Q: What does r2SCAN+rVV10 give for the reaction Ti-O + CH3OH → Ti-OCH3 + H-O of one molecule with one Ti-O bond in TiO2 (amorphous) (transition state for one 1.84 Å Ti–O bond chosen for a low TS energy, attacked Ti bonded to 6 O, leaving O bonded to 2 Ti with a bond angle of 101°) (remark: a learned potential made the glass; other bonds change too)?
A: The imaginary wavenumber with the rest of the glass held still is 55 cm-1, the distance from the attacked Ti to the leaving O is 2.62 Å, the distance from the attacked Ti to the molecule's O is 2.05 Å, the distance from the molecule's O to the transferred H is 0.98 Å and the distance from the leaving O to the transferred H is 1.62 Å.